cubic NiV<sub>7</sub> (Im-3m, No. 229), Cu<sub>Ni</sub>, 1 of 4 replaced by DFT (r2SCAN) => ΔE<sub>sub</sub> 0.81 eV
Ga5Al2PAs6 (I-4m2), Sn substituting for As (site 2 of 3), 1 in 12 by r²SCAN+D3(BJ) (remark: doubtful) => ΔE<sub>sub</sub> 1.79 eV
orthorhombic PdZrSi (Pnma, No. 62), Bi<sub>Zr</sub>, 1 of 8 replaced by hybrid DFT (HSE06) => ΔE<sub>sub</sub> 4.25 eV
InSb-IV (Cmcm, No. 63), Sc<sub>In</sub> (site 1 of 2), 1 of 12 replaced by DFT (r2SCAN) (remark: doubtful: it includes the strain energy of another functional's geometry) => ΔE<sub>sub</sub> -1.40 eV